Formula  Space group  System  Method  Remark  Result
sapphire (Al2O3)  -  C_O-Mg_Al pair, C1-symmetric defect with net charge +1  RPBE at r2SCAN's lattice  -  mean C–O distance (defect C to 2 O neighbours) 1.573 Å; minimum Mg-O bond distance at the defect site 1.867 Å
InGaZnO4  P2/m  interstitial F next to interstitial H, with its cations ordered, net spin 1 μB at charge +1 and 0 μB at charge 0  DFT-HSE06  the same atoms are lower as another defect; from an extrapolated curve; such values missed their lab check  Franck–Condon shift dFC in charge state +1, from the geometry of charge state 0 1.09 eV; Huang–Rhys factor in charge state +1, starting from the geometry of charge state 0 38
Si(001)-(2×1), bare except at the reaction site  -  reaction SiH2* → SiH* + H* (decomposition of an adsorbed fragment; the group's H moves to a surface Si atom that is two bonds from its site) bridging the two atoms of one dimer (Si and Si), surface cell area 2.36 nm²  r2SCAN+rVV10  -  d(H–Si) at the TS (bond formed) 1.66 Å; TS bond length of the Si–H bond that is cleaved 2.05 Å; νi(TS), lower bound 832 cm^-1
F occupying the oxygen site in amorphous 3:1:2 In-Ga-Zn oxide  -  at the oxygen site whose three bonds to indium measured 2.03, 2.05 and 2.08 Å before defect formation  HSE06 (relaxed in HSE06)  a learned potential made the glass; not checked against measurements; one site in one model  reaction energy for filling the oxygen vacancy with ½F2 (charge state 0 → +1, Fermi level at the CBM, negative if favorable) -4.19 eV; reaction energy for filling the oxygen vacancy with ½F2 (charge state +2 → +1, Fermi level at the CBM, negative if favorable) -5.25 eV
monoclinic-phase HfO2(-111) without adsorbates  -  one impact of a neutral 35 eV Ar atom, incident along the normal, aimed at a point 0.1 Å from the highest atom, which is O, on a line that passes 0.10 Å from O at the top and 1.82 Å from Hf 0.9 Å below the top, slab at 0 K, depths below the host's highest atom, negative above it  r2SCAN molecular dynamics  one trajectory, not a mean  instantaneous projectile kinetic energy (t = 57.4 fs) 0.29 eV; instantaneous projectile kinetic energy (t = 98 fs) 0.39 eV; instantaneous projectile kinetic energy (t = 137.3 fs) 0.64 eV; instantaneous projectile kinetic energy (t = 171 fs) 0.71 eV; instantaneous projectile kinetic energy (t = 205.6 fs) 0.70 eV
antipolar orthorhombic (Pbca) Hf0.5Zr0.5O2 with Ce on 9.38% of the cation sites  -  stress-free, one quasi-random Zr15Hf14Ce3O64 cell  r2SCAN+rVV10  -  ECN(Ce) 6.8; mean bond length of cerium atoms 2.266 Å; ECN(Hf) 6.9; mean bond length of hafnium atoms 2.139 Å; ECN(Zr) 6.8; mean bond length of zirconium atoms 2.152 Å
bare (001)-oriented monoclinic WO3 surface  -  ordered monolayer of the thiol C2H6S (R-SH → RS* + H*, R = ethyl, H* on a surface anion), 3.69 molecules/nm², 2 per cell  optB88-vdW on rev-vdW-DF2 geometries  this kind of calculation missed its lab check; such changes were mostly too negative; protons moved, so the layer isn't quite the equation's product  work function shift ΔΦ on coating (vacuum-level step, excluding band bending) -1.96 eV
H:Ge(001)-2×1  -  band of the bend of H bonded to two Ge (mixed with the bend of GeH bonded to two Ge; the higher in wavenumber of 2 such; one mode per cell) at the reacting site after the step H* + H* → H2(g) (with both atoms from the first of two neighbouring top atoms that aren't dimerised (GeH-H and GeH-H); each site atom also has an outer H), 2.6 nm² supercell  r2SCAN+rVV10  the product may have lower forms  participation of the named motion in the band 58 %
transition state in the aqueous cleavage of the Ge-S bond of GeH2(OH)-SGeH3 (a cluster model of GeS2) by acid hydrolysis with H3O⁺  -  3 further explicit waters, etchant at 1 mol/L, direct path with no adduct; at this point: Ge-O forms, Ge-S breaks and 2 H transfers  B3LYP-D4/C-PCM  -  Ge-S bond distance (bond to the leaving group) 2.482 Å; modulus of the imaginary frequency ωi 912 cm^-1; forming Ge–O bond distance 2.208 Å; angle between the forming bond and the leaving-group bond 177 deg
M-phase (P21/c) ZrO2 (-101) film with 8 layers of metal ions and vacuum on both sides  -  surface loading of 3 HF for every 35 Å² of each face  LDA on r2SCAN+rVV10 geometries  not checked against measurements; sensitive to the arrangement of H  magnitude of the vacuum-level step across the film 0.00 eV
amorphous indium zinc oxide with an atomic In:Zn ratio of 1:3  -  O atom (neighbours Zn at 1.97 Å (which has 5 O), Zn at 2.00 Å (4 O), In at 2.13 Å (5 O), In at 2.16 Å (6 O); 2.56 Å from the defect) at interstitial H (charge -1; as H on metal; nearest metals In at 2.0 Å, In at 2.1 Å, Zn at 2.4 Å, Zn at 2.6 Å and Zn at 2.7 Å)  HSE06 on r2SCAN geometries  such values missed their lab check; a learned potential made the glass; usually not the lowest form at this charge  ¹⁷O NMR quadrupolar coupling parameter C_Q -0.80 MHz; quadrupolar asymmetry 0.52
a-Si3N4 with 4.3 NH2/nm² and 4.3 NH/nm²  -  TiCl4 adsorbed on a full inhibitor layer of acetylacetone (enol) (bound by Hacac + NH2* → C5H7O2* + NH3; 3.4 per nm²), less one molecule per cell,, at a gas pressure of 10 Pa, in a 1.16 nm² simulation cell  transition-state theory on ωB97M-V//r2SCAN+rVV10  not checked against measurements; one patch of a glass that a learned potential made; the slab has a lower form; with estimated vibrations  common logarithm of the fraction of sites occupied by the intact molecule at equilibrium at 250 °C, disregarding reactions -4.1
Zn-site-doped InGaZnO4 (R3m, Ti/(Ti + Zn) = 6.25 at.%, N_Ti = 7.7×10²⁰ cm⁻³)  -  host crystal with unmixed Ga and Zn layers at its undoped r2SCAN lattice constants, regularly spaced neutral dopants, without spin-orbit effects  LAK on r2SCAN geometries  the same calculation in HSE06 missed its lab check  calculated bandgap shift upon doping, measured between the host-like band edges 0.059 eV
O2 on Al/Ir-terminated IrAl(110)  -  -  detailed balance with unit sticking on RPBE//rev-vdW-DF2  the same calculation in rev-vdW-DF2 missed its lab check on binding energies; some starts fell apart, so it may be short-lived  log10 of the desorption rate constant in s⁻¹ at 200 °C 11.5; log10 of the desorption rate constant in s⁻¹ at 300 °C 12.3; log10 of the desorption rate constant in s⁻¹ at 400 °C 12.9
Be-doped wurtzite ZnO with Be on 33.3% of cation sites  -  cell and ions relaxed to zero stress, single Zn32Be16O48 SQS cell  r2SCAN+rVV10  not checked against measurements  a lattice parameter 3.050 Å; c-axis length 4.905 Å
antipolar Pbca phase of HfO2 with Lu and Nb substituted on 12.5% and 12.5% of the cation sites, respectively  -  cell and ions relaxed to zero stress, single Hf24Lu4Nb4O64 SQS cell  DFT-r2SCAN  not checked against measurements  smallest pseudocubic lattice constant 5.011 Å; second-longest pseudocubic lattice parameter 5.074 Å; length of the longest pseudocubic cell edge 5.233 Å